DFT results

MS2 gives Hf2BaSrO6 (space group #123) (remark: doubtful: it includes the strain energy of another functional's geometry) an E_form of -3.6 eV per atom. PBE+D3(BJ) predicts that Rb2Li2SeS (space group P21/m) (4 + 4 superlattice) (remark: doubtful: it includes the strain energy of another functional's geometry) has an E_form of -1.3 eV per atom. SevenNet-0 (machine-learned potential) gives La2SbF2Br (space group #99) (remark: doubtful: it relaxed to a cell whose proportions differ from the given one's by over 8%) an E_form of -2.6 eV per atom. SevenNet-0 (machine-learned potential) gives Fe2CoNiB4 (space group Pm) (2 + 2 superlattice) an E_form of -0.4 eV per atom. PBEsol predicts that InNb3 (space group Pm-3n) has an E_form of 0.0 eV per atom. PBEsol predicts that CuNiCo2 (space group #10) has an E_form of 0.1 eV per atom. r2SCAN+SOC gives SnIn3Cu2Au2 (space group #25) (remark: doubtful: it includes the strain energy of another functional's geometry) an E_form of -0.1 eV per atom. PW91 gives SnHf2SiO8 (space group #7) (superlattice with a 2 + 2 repeat) (remark: doubtful: it includes the strain energy of another functional's geometry) an E_form of -2.8 eV per atom. LDA predicts that GaAlPSb (space group #6) (superlattice with a 1 + 1 repeat) has an E_form of -0.3 eV per atom. rev-vdW-DF2 gives SnGe3TeSe2S (space group #6) (superlattice with a 2 + 2 repeat) an E_form of -0.3 eV per atom. revPBE gives CdMgZn2Se4 (space group P3m1) an E_form of -0.8 eV per atom. PBEsol gives PdNiCo2GeSi3 (space group #6) (superlattice with a 2 + 2 repeat) an E_form of -0.6 eV per atom. PBE predicts that WGeSi (space group #107) has an E_form of -0.1 eV per atom. LDA predicts that a sheet of MoS2 has an E_form of -1.0 eV per atom. SCAN predicts that Mn2NiCuBi2 (space group P-4m2) (remark: doubtful: it includes the strain energy of another functional's geometry) has an E_form of 0.0 eV per atom. r2SCAN+D3(BJ) gives In2Au3Ag3 (space group #187) (remark: doubtful: it includes the strain energy of another functional's geometry) an E_form of -0.1 eV per atom.